Simulation summary

BEEF-vdW, on RPBE's structures gives the (001) surface plane of tetragonal Ta2Se in P4/nmm, #129 an adsorption energy ΔE_H calculated with the BEEF-vdW functional of 0.41 eV.